Computed values

When pyridine adsorbed on Ge(100)-(2×1), with one SH and one H on each dimer, and every SH on the same side of the row (coverage 0.78 per nm², intact) is calculated with rev-vdW-DF2//r2SCAN+rVV10 (remark: not checked against measurements; at best metastable, as a reacted form is lower in r2SCAN+rVV10), the adsorption energy, defined as E(adsorbate/surface) − E(surface) − E(free adsorbate) is -0.56 eV.

When the reaction Ni(tmeda)* → Ni(CH3N(CH2)CH2CH2N(CH3)CH3)* + H* on Al-terminated NiAl(100) (tmeda: tetramethylethylenediamine) is calculated with optB88-vdW//rev-vdW-DF2 (remark: the same calculation in rev-vdW-DF2 missed its lab check; the barrier may be too low, as DFT didn't follow the whole path), the activation energy from the adsorbed reactant is 1.28 eV.

We ran r2SCAN on r2SCAN+rVV10 geometries on a Cl atom (in Cl2MoO2; bonded to Mo; one of 2 alike) of reacted MoO2Cl2 (turned into Cl3MoO2 (with Cl from the slab, on Si)) on Si₀.₅Ge₀.₅(100)-2×1 with 1 ML of Cl (one on every dimer atom) (coverage 0.82 per nm²) (remark: one random arrangement of the alloy; other products may be lower; less sure, as electrons probably drifted into a level that the hole pulls down) and found that its q_Bader(Cl) with the core hole (hole charge included) is 0.10 e and its ΔN_Bader of the adsorbate (core-hole state minus ground state, overestimates charge transfer) is 0.45.

When polar orthorhombic ZrO₂ (Pca2₁) with C on 1.56% of anion sites, charge-compensated by vacancies on 1.56% of O sites (stress-free, Zr32CO62 cell) is calculated with r2SCAN+rVV10, the mean net Bader charge of Zr is 2.67 e, the mean net Bader charge of O is -1.35 e and the mean net Bader charge of C is -1.96 e.

When the band of the antisymmetric Si-C stretch of CH3 bonded to Ru and Si (one mode per cell) at the reacting site before the step SiMe3* → SiMe2* + Me* (earlier: SiMe3(NMe2) dissociates at its bond to NMe2) on clean Ru(0001) (1.0 nm² cell) is calculated with rev-vdW-DF2 (remark: such values missed their lab check in r2SCAN+rVV10), the harmonic normal-mode frequency is 599 cm⁻¹.

We ran ωB97M-V//ωB97X-D3(BJ) on the gas-phase dissociative ionization e⁻ + PtCpMe3 → PtMe3 + Cp⁺ + 2 e⁻ (remark: not checked against measurements) and found that its minimum energy thermochemically required for the reaction at 0 K is 11.56 eV.

When the band of the bend of OH bonded to Hf and two La (the higher in wavenumber of 2 such; one mode per cell) at the reacting site after the step O-H* + O-HfCl3* → (O)2HfCl2* + HCl (earlier: HfCl4 binds at O-H and loses Cl as HCl) on hydroxyl-covered (0001) facet of hexagonal-phase La₂O₃ (10.0 OH/nm²) (1.2 nm² cell) is calculated with rev-vdW-DF2 (remark: not checked against measurements; one of several forms of this termination; the product may have lower forms), the IR intensity per cell with the field normal to the surface is 50 km/mol.

We ran DFT (r2SCAN) on substitutional hydrogen on an oxygen site, H_O, in amorphous indium hafnium zinc oxide (In:Hf:Zn = 3:1:2) (charge -1, with H bonded to In at 1.84 Å, Zn at 1.97 Å, and 2.39 Å from the nearest O) (remark: a learned potential made the glass; this method's wavenumbers just missed their lab check) and found that its highest harmonic wavenumber of H is 1480 cm⁻¹ and its q_Bader(H) is -0.48 e.

When C2H5 adsorbed on Rh(111) precovered with 1.9 (MeCp) per nm² (1.57 nm² cell) is calculated with RPBE//rev-vdW-DF2 (remark: the same calculation in rev-vdW-DF2 missed its lab check on clean surfaces), the ΔE_f [CH₄(g)/H₂(g) reference] is 1.94 eV.

We ran optB88-vdW//rev-vdW-DF2 on the elementary step Al(C₂H₅)F* + * → AlF* + C₂H₅* on Al-terminated Ni₂Al₃(101̄1) (remark: this method puts whole depositions too far uphill) and found that its ΔE of reaction with adsorbates at infinite separation is -0.36 eV.

When an O atom (bonded to 1 In, 1 Ga and 1 Zn at 1.81 to 2.06 Å) in amorphous multicomponent oxide with In, Ga and Zn cations in a mole ratio of 1:2:1 (defect-free, quenched sample 5) is calculated with r2SCAN with semicore states (remark: such values missed their lab check; a learned potential made the glass), the ¹⁷O C_Q is 5.27 MHz.

We ran B3LYP-D4/C-PCM on the second intermediate in the aqueous cleavage of the Si-O bond of SiF3-OAl(OH)2(H2O) (a cluster model of a silicate of Al) by water (helped by H3PO4) (3 further explicit waters, etchant at 1 mol/L, associative path; at this point: adduct) and found that its length of the Si–O bond to the leaving group is 1.796 Å.